Calculated properties

| formula | case | theory | remark | result |
|---|---|---|---|---|
| amorphous multicomponent oxide with In, Ga and Zn cations in a mole ratio of 1:3:2 | O atom (bonded to 3 Ga; 3.54 Å from the defect) at interstitial H (charge +1; as a hydroxyl; nearest metals Ga at 2.4 Å, Zn at 2.5 Å, Ga at 2.9 Å, In at 3.0 Å and In at 3.0 Å) | r²SCAN | such values missed their lab check; a learned potential made the glass | ¹⁷O C_Q 5.51 MHz; η (EFG) 0.15 |
| amorphous InGaZnO4 of low density (4.75 g/cm³) | O atom (bonded to 3 In; 2.62 Å from the defect) at an O vacancy (charge +2; the missing O was bonded to 2 In and 1 Ga; nearest metals Ga at 2.0 Å, In at 2.4 Å, Zn at 2.8 Å, Ga at 2.8 Å and In at 2.8 Å) | HSE06 on r2SCAN geometries | such values missed their lab check; a learned potential made the glass; includes a lasting rearrangement of the glass | ¹⁷O C_Q 6.31 MHz |
| amorphous In-Ga-Zn oxide (In:Ga:Zn = 1:3:6) | O atom (bonded to 2 Ga and 1 Zn; 2.88 Å from the defect) at an O vacancy holding two H (charge +2; as one H on metal and a hydroxyl; the missing O was bonded to 1 In, 1 Ga and 1 Zn; nearest metals Ga at 2.1 Å, Zn at 2.5 Å, In at 2.7 Å, Zn at 3.3 Å and Ga at 3.5 Å) | r²SCAN | such values missed their lab check; a learned potential made the glass | ¹⁷O C_Q 5.08 MHz; η (EFG) 0.53 |
| amorphous multicomponent oxide with In, Ga and Zn cations in a mole ratio of 4:1:1 | O atom (bonded to 2 In, 1 Ga and 1 Zn at 1.87 to 2.25 Å), defect-free, melt-quenched sample 1 | HSE06 on r2SCAN geometries | such values missed their lab check; a learned potential made the glass | ¹⁷O C_Q -1.60 MHz |